Computed values

compound & symmetry & method & result \\
\hline
monoclinic LiNi₄CoO₆ & C2/m & r2SCAN+rVV10 & E_form -1.37 eV per atom \\
tetragonal MgBeSi₂P₄ & I4̄ & DFT-HSE06 & net magnetization 0.00 μB/atom \\